## CaScHf$_{2}$N$_{4}$(110) surface (space group #74), slab thickness = 11.4 Å
r2SCAN+D3(BJ)-ATM results
WF: 1.88 eV

## Sc4GaC2Bi (space group P-6m2), (11-20) surface, 6.7 Å film
DFT (LDA) results
WF: 3.23 eV

## Au$_{3}$Ga$_{2}$Al, film, in (001) orientation,, ~10 Å thick ({001} of the parent tetragonal lattice), outermost Au replaced by Cu
DFT-HSE06 results
WF: 3.91 eV

## TiVInC (space group P63mc), (11-20) surface, 6.1 Å film
DFT-HSE06 results
WF: 3.60 eV

## Ti4CoGe3 (space group I4/mcm), (101) surface, 8.8 Å film
DFT-HSE06 results
WF: 4.04 eV

## RhCo$_{4}$(101) surface (space group #139), slab thickness = 10.1 Å
DFT-r2SCAN results
WF: 4.49 eV

## NaSnBr₃, sulfur at the bromine position (next to 3 Na and 3 Sn) in a sheet, 1-in-12 replacement
DFT-PBEsol results
remark: doubtful
WF: 5.90 eV

## Ru$_{2}$Si, film, in (010) orientation,, t ≈ 8 Å, outermost Ru atoms replaced with W
DFT-PBEsol results
WF: 4.84 eV

## TaCrGaC(11$\bar{2}$0) surface (space group #164), slab thickness = 6.0 Å
DFT-HSE06 results
remark: doubtful
WF: 3.86 eV

## Fe2CoNi3 (space group P-3m1), (11-20) surface, 3.7 Å film
PBEsol+SOC results
WF: 4.46 eV

## LaFe$_{2}$Si(11$\bar{2}$0) surface (space group #160), slab thickness = 5.9 Å
r2SCAN+SOC results
remark: doubtful
WF: 3.57 eV

## Sr2As (space group I4/mmm), (100) surface, 4.8 Å film
r2SCAN+D4 results
WF: 2.13 eV

## Hf$_{6}$CuTe$_{2}$, film, in (10$\bar{1}$0) orientation,, thickness t ≈ 13 Å (ordered-cell indices), Ti substitution at the outermost Hf sites
HISS results
remark: doubtful: this k-mesh is coarse for a metal
WF: 3.47 eV

## Fe2Pd3Au (space group P4/mmm), (110) surface, 7.7 Å film
DFT-HSE06 results
WF: 4.66 eV

## YRh$_{2}$Zn$_{4}$(100) surface (space group #136), slab thickness = 14.7 Å
DFT (LDA) results
WF: 4.08 eV

## KIrS$_{2}$(11$\bar{2}$0) surface (space group #166), slab thickness = 5.6 Å
HSEsol results
WF: 3.85 eV

## LaCuCoP2 (space group I-4m2), (100) surface, 5.9 Å film
BLYP results
WF: 3.31 eV

## TaCu (space group P4/nmm), (110) surface, 7.9 Å film
AM05 results
WF: 3.95 eV

## Mg$_{2}$Pd$_{3}$Zn$_{4}$(010) surface (space group #12), slab thickness = 7.8 Å
DFT-PBEsol results
WF: 4.12 eV

## Hf$_{6}$GeAs$_{2}$(10$\bar{1}$0) surface (space group #189), slab thickness = 12.4 Å
DFT-PBEsol results
WF: 3.90 eV

## HfPdIn(10$\bar{1}$0) surface (space group #189), slab thickness = 19.7 Å
HISS results
WF: 4.29 eV

## Ti$_{5}$NbCo$_{6}$(010) surface (space group #71), slab thickness = 9.7 Å
DFT-HSE06 results
WF: 3.89 eV

## CaPtPdGa2 (space group P4/nmm), (100) surface, 8.2 Å film
r2SCAN+SOC results
WF: 3.79 eV

## Pd$_{2}$Au$_{3}$Sn$_{2}$(010) surface (space group #12), slab thickness = 5.2 Å
v2-sregTM results
WF: 4.66 eV

## Sr$_{2}$CuGa(11$\bar{2}$0) surface (space group #160), slab thickness = 4.3 Å
DFT-PBEsol results
WF: 2.85 eV

## Nb$_{2}$Cu(001) surface (space group #129), slab thickness = 9.0 Å
DFT-r2SCAN results
WF: 3.58 eV

## TaMoN$_{2}$(11$\bar{2}$0) surface (space group #164), slab thickness = 8.6 Å
DFT (LDA) results
WF: 4.04 eV

## SrCa5Zn4 (space group P4/mmm), (110) surface, 7.8 Å film
DFT-PBEsol results
WF: 2.95 eV

## Ti4SnC2P (space group P-6m2), (11-20) surface, 7.9 Å film
DFT-r2SCAN results
WF: 3.97 eV

## TaMoN (space group R3m), (11-20) surface, 7.4 Å film
rev-vdW-DF2 results
WF: 4.13 eV

## HfTi$_{2}$Al$_{2}$, film, in (100) orientation,, thickness t ≈ 7 Å (ordered-cell indices), Ga substitution at the outermost Al sites
DFT (LDA) results
WF: 4.16 eV

## V2IrTe6 (space group C2/m), (100) surface, 9.6 Å film
DFT-PBEsol results
WF: 4.84 eV